DFT results

crystal	space group	system	functional	remark	ω_max(Γ) [1/cm]
Cd3STe2	Imm2, no. 44	(001) biaxial strain, ε∥ = -3%, ε⊥ = 0	GGA-PBEsol	without LO-TO splitting	289
KTlI2	R3m, no. 160	+1.5% uniaxial deformation along [11-20]	SG4	without LO-TO splitting	105
ordered Zn0.2Cd0.8S0.4Se0.6	R3m, no. 160	+2% biaxial strain parallel to (0001)	GGA-PBEsol	without LO-TO splitting	285
Ba2SH2	P-3m1	at 8 GPa	GGA-PBEsol	without LO-TO splitting	862